At the HSE06 hybrid DFT level, V_O defect in the interface region of Al2O3 on Ge(001) (1.4 Å into the amorphous Al2O3 from interface 1, the upper (001) face of Ge against Al2O3, at a site bonded to 1 Al + 1 Ge) (remark: one site in one model; a metastable level; includes a wider rearrangement of the stack; the carrier is trapped on other atoms nearby; not converged with the cell's size; a lower structure may be missing; this method missed its lab check) shows a thermodynamic charge-state transition energy (+2/+1) from the top of the germanium valence band of 0.36 eV, a (+2/+1) charge transition level below the CBM of Ge of 0.30 eV, a thermodynamic charge-state transition energy (+2/+1) measured from the valence band top of amorphous Al2O3 of 2.64 eV and a thermodynamic transition level (+2/+1), energy below the conduction band minimum of amorphous Al2O3 of 2.80 eV.
According to TASK, a Ge•(O₂Ge) dangling bond near the Ge(001)/GeO2 boundary in interface model 2 (1.2 Å into the amorphous GeO2 from interface 1) (remark: one site in one model; the same calculation in HSE06 missed its lab check) has a thermodynamic charge-state transition energy (+1/-1) from the top of the germanium valence band of 0.22 eV.